Simulation summary

SrH2Cl4 (Fdd2, #43); DFT-r2SCAN; bulk modulus 8 GPa
Ti3Ta2C4 (P-3m1), (01-12) surface; DFT-r2SCAN; surface energy 2.6 J/m2